Simulation summary

According to r2SCAN, Pt₂PTe₃ (P3̄m1) has a ΔE_f of -0.33 eV atom⁻¹.